First-principles data

N-doped amorphous Ga-Zn-O (one N_O, Ga:Zn = 1:2), charge 0, with N bonded to Zn at 1.95 Å, Zn at 1.95 Å, Zn at 2.00 Å, Zn at 2.04 Å; r2SCAN (remark: a learned potential made the glass); Bader charge of that N -1.20 e
wurtzite-type Al₀.₆₇Sc₀.₃₃N with calcium substituted on 4.17% and titanium on 4.17% of the cation sites, zero external stress, random alloy modelled by one Al₂₈Sc₁₆Ti₂Ca₂N₄₈ SQS; r2SCAN+rVV10; mean Born effective charge of Al (perpendicular to c) 2.68 e; mean Born effective charge of Al (along c) 2.78 e; mean Born effective charge of Sc (perpendicular to c) 3.00 e; mean Born effective charge of Sc (along c) 3.28 e; mean Born effective charge of Ti (perpendicular to c) 3.50 e; mean Born effective charge of Ti (along c) 4.09 e
the gas-phase reaction Ti(C5Me5)(NEt2)3 → Ti(C5Me5)(NEt2)2 + NEt2; r2SCAN-D4//PBE0-D3(BJ) (remark: not checked against measurements); bond dissociation enthalpy at 298 K 240.1 kJ/mol
bare Ru(0001), RuO4 adsorbed on a full inhibitor layer of methanesulfonic acid (bound by MeSO3H → CH3SO3* + ½ H2; 5.7 per nm²), 1.57 nm² cell; r2SCAN+rVV10 (remark: not checked against measurements; the adsorbed precursor is ionized, so this holds only at about one per cell); molecular adsorption energy (negative if bound) -1.63 eV
C-type Y₂O₃, O-site Cl (Cl_O), ground-state structure at each charge state q; HSE06 (remark: not checked against measurements); change in formation energy at a hydrostatic volume change of -1.5% (charge +1, Fermi level at the valence band top) 166 meV; change in formation energy at a hydrostatic volume change of +1.5% (charge +1, Fermi level at the valence band top) -164 meV; change in formation energy at -2% biaxial strain in the (001) plane in the most favourable orientation (charge +1, Fermi level at the valence band top) 176 meV; change in formation energy at +2% biaxial strain in the (001) plane in the most favourable orientation (charge +1, Fermi level at the valence band top) -227 meV; change in formation energy at -1% strain under uniaxial stress along [110] in the most favourable orientation (charge +1, Fermi level at the valence band top) -5 meV; change in formation energy at +1% strain under uniaxial stress along [110] in the most favourable orientation (charge +1, Fermi level at the valence band top) -102 meV
dissociation of HfF₂(NH₂)⁻ into HfF(NH₂)⁻ and F in the gas phase; ωB97M-V//ωB97X-D3(BJ) (remark: not checked against measurements); dissociation energy at 0 K 7.09 eV
gas-phase reaction SnCl3(O2CH) → SnCl3 + O2CH; ωB97M(2)//PBE0-D3(BJ) (remark: not checked against measurements); bond dissociation enthalpy at 298 K 362.4 kJ/mol
gas-phase reaction Ru(C2H5)Cp(CO)2 + HOSiH2OSiH2OH → Ru(OSiH2OSiH2OH)Cp(CO)2 + C2H6, second reactant: a molecular model of a pair of neighbouring silanols; surface modeled: silica; r2SCAN-D4//ωB97X-D3(BJ) (remark: not checked against measurements; a proton relay through the neighboring OH wasn't searched, and can be far lower; a lower saddle may exist); transition-state enthalpy at 298 K (relative to the separated reactants, singlet path, step 2 of 2) 134.6 kJ/mol
La₂B₃Br in P6̄m2, r2SCAN-relaxed structure; r2SCAN with spin–orbit coupling; mean Fermi velocity 2.44 ×10⁵ m/s
an isolated pair of neutral Li and Nb atoms, lowest electronic state found, spin-unrestricted; scalar-relativistic CCSD(T) (remark: unlike r2SCAN's); net number of unpaired spins (0.45 Å apart) 0.00; net number of unpaired spins (0.5 Å apart) 0.00; net number of unpaired spins (1.3 Å apart) 0.00; net number of unpaired spins (1.4 Å apart) 0.00; net number of unpaired spins (1.5 Å apart) 0.00; net number of unpaired spins (1.6 Å apart) 0.00
HfO₂ in Pca2₁, interstitial Ag atom (Agᵢ); r2SCAN with HSE06 band edges (remark: a lower state may be missing; less sure for a partly filled d or f shell; the carriers may be the host's own; the host's gap may be too narrow); transition level above valence band (+3/+2) 0.88 eV; transition level below conduction band (+3/+2) 5.20 eV; transition level above valence band (+2/+1) 1.39 eV; transition level below conduction band (+2/+1) 4.70 eV; transition level above valence band (+1/-1) 4.34 eV; transition level below conduction band (+1/-1) 1.74 eV
Al(CH₃)F(ads) → Al(CH₃)(ads) + F(ads) on CoAl(110) with mixed Al/Co termination; r2SCAN+rVV10//rev-vdW-DF2 (remark: the same calculation in rev-vdW-DF2 missed its lab check; the slab's lower magnetic state isn't used); activation barrier from the adsorbed reactant 0.51 eV
amorphous In-Ga-Zn oxide (In:Ga:Zn = 1:3:2), Zn atom (bonded to 5 O; 3.53 Å from the defect) at an O vacancy (charge 0; the missing O was bonded to 2 Ga and 1 Zn; nearest metals Ga at 1.5 Å, Ga at 1.8 Å, Zn at 2.7 Å, Ga at 3.4 Å and Zn at 3.5 Å); r2SCAN (remark: not checked against measurements; a learned potential made the glass; with the core hole its sign may differ); initial-state Zn 1s binding-energy shift (relative to its element's mean in the defect-free film) -0.09 eV; initial-state Zn 1s binding-energy shift (relative to the same atom without the defect) 0.07 eV
B-Ta₂O₅ in C2/c, Ta-site Sb (Sb_Ta); DD-RSH-CAM; zero phonon line (electron capture at charge +1) 4.13 eV; relaxation energy (electron capture at charge +1) 1.66 eV; mean phonon energy (electron capture at charge +1) 52 meV; lower bound on the Huang Rhys factor (electron capture at charge +1) 31.6; classical barrier to nonradiative capture (electron capture at charge +1) 0.92 eV; emission peak if radiative (electron capture at charge +1) 2.47 eV
self-trapped holes (a peroxide at charge +2) in amorphous In-Ga oxide (In:Ga = 1:1), on atoms within a few Å of an O site at the top of the valence band, originally bonded to Ga at 1.88 Å, In at 2.06 Å, In at 2.08 Å; HSE06 (remark: a learned potential made the glass; not checked against measurements, and a related check on crystals missed; one site in one model); transition level below conduction band (+2/0) 1.69 eV; transition level above valence band (+2/0) 0.87 eV
gaseous InH(NMe2)2, name: bis(dimethylamido)hydridoindium; ωB97M-V//ωB97X-D3(BJ); In 5p share of the extra electron's orbital in the relaxed anion 50 %; In 5s share of the extra electron's orbital in the relaxed anion 21 %; N 2p share of the extra electron's orbital in the relaxed anion 13 %; H 1s share of the extra electron's orbital in the relaxed anion 10 %; share of the extra electron's orbital in the relaxed anion that lies outside the free atoms' occupied shells 4 %; root-mean-square radius of the extra electron's orbital in the relaxed anion 2.2 Å
zinc-blende BN, B-site Al (Al_B); DD-RSH-CAM; only stable charge 0.00 e
bixbyite In2O3 in Ia-3, Ga on In's site next to a vacancy of In, charge 0, spin 1/2, on the In site with 6 O at a mean 2.19 Å and the In site with 6 O at a mean 2.19 Å, about C1 symmetry, nucleus: In with 6 O at 2.13 to 2.44 Å, 3.28 Å from the atom with the most spin; HSE06 (remark: the isotropic part lacks core polarization); principal ¹¹⁵In hyperfine value (smallest in size) -30.9 MHz; principal ¹¹⁵In hyperfine value (middle in size) -32.8 MHz; principal ¹¹⁵In hyperfine value (largest in size) -33.4 MHz
a-Si₃N₄ surface bearing 4.3 NH₂ groups and 4.3 NH groups per nm², reaction N-H* + RuCpEt(CO)2 → N-Ru(C5H5)(CO)2* + C2H6 (RuCpEt(CO)2 = dicarbonyl(cyclopentadienyl)(ethyl)ruthenium), 1.16 nm² supercell, gas pressure 10 Pa; transition-state theory on optB88-vdW//r2SCAN+rVV10 (remark: r2SCAN+rVV10 missed its lab check on sticking probabilities; its edge-sharing tetrahedra may be unusually reactive; one patch of a glass that a learned potential made; the slab has a lower form; with estimated vibrations); log10 of the net rate per site in s⁻¹, ignoring competing reactions (150 °C) -16.6; log10 of the net rate per site in s⁻¹, ignoring competing reactions (250 °C) -13.9; log10 of the net rate per site in s⁻¹, ignoring competing reactions (350 °C) -12.1; log10 of the net rate per site in s⁻¹, ignoring competing reactions (450 °C) -10.8
gaseous AuF, name: gold monofluoride; ωB97M-V//ωB97X-D3(BJ) (remark: not checked against measurements); vertical electron affinity 1.92 eV; adiabatic electron affinity 2.04 eV; anion vertical detachment energy 2.25 eV
H₂O adsorbed on Pt(111)-(2×2)-O with 0.25 ML O in fcc hollows, adsorbed as the whole molecule, 0.94 per square nanometre; r2SCAN+rVV10; shortest bond from adsorbate O to surface Pt 2.32 Å; largest change in O-H bond length on adsorption 0.009 Å
gadolinium-doped ZrO₂ in the polar Pca2_1 phase, Gd on 6.25% of cation sites with compensating V_O on 1.56% of O sites, in-plane lattice fixed to the polar phase's (111) plane at -1% biaxial strain, most stable orientation of this phase, one Zr₃₀Gd₂O₆₃ special quasirandom structure; HSE06 on r2SCAN+rVV10 geometries (remark: not checked against measurements; 4f levels left out); highest filled level relative to the polar Pca21 film's (aligned at the anions) 0.00 eV; lowest empty level relative to the polar Pca21 film's (aligned at the anions) 0.00 eV
one K atom on defect-free freestanding single-layer 1T-ZrS₂; r2SCAN+rVV10 (remark: this method missed its lab check); binding energy (at its deepest site, against the free atom, positive if bound) 3.01 eV; energy relative to bulk K (at its deepest site) -2.09 eV
the aqueous cleavage of the Si-N bond of Si(OH)3-NH2 (a cluster model of silicon nitride) by water (helped by acetic acid), 3 further explicit waters, etchant at 1 mol/L, associative path; B3LYP-D4/C-PCM (remark: this method missed its lab check; ωB97M-V's Si-N barriers are far below those from measured etch rates); Gibbs energy rise at 25 °C (between the two points that set ωB97M-V's barrier) 12.6 kJ/mol
the gas-phase reaction ZnH2 + HF → ZnHF + H2; PBE0-D3(BJ) (remark: not checked against measurements); reaction enthalpy at 298 K -67.8 kJ/mol; reaction entropy at 298 K and 1 bar -11 J/(mol K)
short-circuited thin-film capacitor of (001)-oriented P4mm BaTiO₃ contacted by the SrO planes of two SrRuO₃(001) electrodes, 25 cation planes thick, ending in TiO2, cubic perovskite SrRuO3 strained to fit the film, abrupt single-domain model, planes counted from the interface that the polarization points away from; r2SCAN+rVV10 (remark: not checked against measurements); mean cation Bader charge in cation plane 1 2.30 e; mean cation Bader charge in cation plane 2 1.56 e; mean cation Bader charge in cation plane 3 2.30 e; mean cation Bader charge in cation plane 4 1.56 e; mean cation Bader charge in cation plane 5 2.30 e; mean cation Bader charge in cation plane 6 1.56 e
Al₂O₃ (amorphous, 7.2 surface OH per nm²), Si atom (bonded to 2 F, and to O of the surface) of intact adsorbed SiF2, θ = 0.90 nm⁻²; r2SCAN+rVV10 (remark: one small patch, and a learned potential made the glass; the surface is metastable, as it has a lower form; a bond of the surface opens); shortest bond length Si-F 1.65 Å; longest bond length Si-F 1.68 Å; bond length Si-O (to the surface) 1.85 Å; height above the adsorbate-free surface's top heavy atom 0.3 Å
SOBr + Br⁺ + 2e⁻ channel in the electron ionization of gas-phase SOBr₂; CCSD(T)//ωB97X-D3(BJ) (remark: not checked against measurements); thermochemical threshold energy at 0 K 13.25 eV
near-interface oxygen vacancy in a-La₂O₃/a-SiO₂, 0.5 Å into the amorphous La2O3 from interface 1, total charge 0, reaction: the O vacancy + H2 → 2 H on its cations; r2SCAN+rVV10 + transition-state theory with a kT/h prefactor (remark: one path at one site in one model; not checked against measurements); log10 of the zero-point-corrected reverse rate per second (at 125 °C) 0.4; log10 of the zero-point-corrected reverse rate per second (at 400 °C) 5.7
Si–N bond-breaking reaction between NH₂O⁻ and a cluster mimicking silicon nitride (Si(NHSiH₃)₂(OH)-NHSiH₃) under aqueous conditions, extra explicit waters: 3, etchant: 1 M, mechanism: associative; PBE0-D3(BJ)/SMD//B3LYP-D4 (remark: this method missed its lab check; ωB97M-V's Si-N barriers are far below those from measured etch rates); Gibbs energy barrier at 25 °C (largest rise from the reactants or any minimum reached first) 59.2 kJ/mol; log10 of the Eyring rate per bond in s⁻¹ (25 °C, 1 mol/L of etchant) 2.4
bare NiSi(010), in the setting Pnma, whose b is the shortest axis, O atom (bonded to H and C, and to Si of the surface) of intact adsorbed EtOH, coverage 0.89 per nm²; RPBE ΔSCF on r2SCAN+rVV10 geometries (remark: not checked against measurements; the thin slab distorts; the surface is metastable, as it has a lower form); core-level O 1s binding-energy shift (relative to O bonded to H and C in gaseous EtOH, after adding the adsorbate-free surface's work function) -0.37 eV
H-terminated Si(110) except at the reaction site, reaction Ge2H5* → GeH* + GeH4(g) (elimination from an adsorbed fragment; the group's GeH3 leaves with one of its own H atoms) at two bonded surface atoms (Ge-Ge2H5 and Ge-H), 1.25 nm² supercell; r2SCAN+rVV10 (remark: not checked against measurements; the products lie above the transition state; the saddle covers only part of the step); activation barrier 1.42 eV; overall barrier (largest rise from any state to a later one, desorption included) 1.62 eV